CsCa8Ga9Ta2Si6TeO42 [C2] / r²SCANh / enthalpy of formation: -2.8 eV atom⁻¹
BiTeSe [C2/m] / r²SCAN+rVV10 / mass per unit volume: 7.00 g/cm³ / energy above the convex hull of competing phases: 52 meV per atom / cohesion energy: 2.86 eV atom⁻¹
FeGa2O4 [I41/amd] / r²SCAN+U / highest magnetic moment on any atom: 3.34 Bohr magnetons / saturation magnetisation μ_0M_s: 0.00 T / magnetic energy difference ΔE = E_other − EFM (lowest-energy other order): -13 meV per magnetic atom
La2WO6 (lanthanum tungsten oxide) [P212121] / r²SCAN / calculated band gap: 3.7 eV